Crystal & Case & Theory & ⁶⁹Ga quadrupole coupling constant [MHz] & Site spin magnetisation (Voronoi-cell integration) [electrons] \\
\hline
hexagonal gallium mononitride & Pd incorporated on the Ga sublattice, charge +1, spin 1, about C3v symmetry, nucleus: Ga with 4 N at 1.93 to 2.00 Å, 3.23 Å from the atom with the most spin, mean of 3 alike & DD-PBE0 on HSE06 geometries & 17.2 & 0.004 \\